Simulation summary

We ran r²SCAN+SOC on the (0 0 1) HfAg surface (P4/nmm, No. 129) (13.1 Å film) and found that its surface energy is 2.90 J/m2.
When the (1 0 0) Mg3Ag3Zn2 surface (Immm, No. 71) (8.3 Å film) is calculated with HSE06 hybrid DFT, the work function is 3.66 eV.